Task: estimate the r²SCAN+rVV10 result for a surface O atom (bonded to Si, and to Mo of the adsorbate; 0.3 Å below the adsorbate-free surface's top heavy atom) beside the adsorbed product of the step O-Mo(NMe2)3* → O-MoH(NMe2)2* + MeN=CH2 (earlier: Mo(NMe2)4 binds at O-H and loses NMe2 as HNMe2) on α-cristobalite SiO2(101) with 4.9 single silanols per nm² (coverage 0.61 per nm²) (remark: not fully relaxed in its magnetic state; the product may have lower forms).
Answer: bond length O-Si 1.61 Å and bond length O-Mo (to the adsorbate) 1.90 Å